Task: estimate the RPBE ΔSCF on r2SCAN+rVV10 geometries result for a surface Ir atom (bonded to 9 Ir, and to O of the adsorbate; 0.1 Å above the adsorbate-free surface's top heavy atom) beside intact adsorbed EtCOOH on bare Ir(111) (coverage 0.98 per nm²) (remark: its lab check passed, but had no case like this).
Answer: Ir 4f7/2 XPS peak position on a Fermi-referenced binding-energy scale calibrated with one measured line 60.70 eV and Ir 4f7/2 binding energy shift relative to the substrate peak -0.11 eV